First-principles data

- Cs2CuTaSe4 (space group P2/c): r2SCAN+rVV10 net spin moment 0.00 μB/atom
- Rb2Zn2ThSeS4 (space group C2/c): DFT (r2SCAN) cell volume per atom 28.1 Å^3/atom